diamond cubic Si (space group Fd-3m), Au on Si's site next to Bi on Si's site | r2SCAN (remark: at or just beyond a band edge in HSE06) | (2+/+) defect level above the top of the valence band: -0.15 eV | (-/2-) defect level above the top of the valence band: 0.93 eV
CaSe$_{2}$O$_{5}$ (calcium diselenite) (space group Pbca), point defect Y$_{\mathrm{Ca}}$ | r2SCAN with HSE06 band edges | (+/0) defect level above the top of the valence band: 2.62 eV | (+/0) defect level below the bottom of the conduction band: 2.28 eV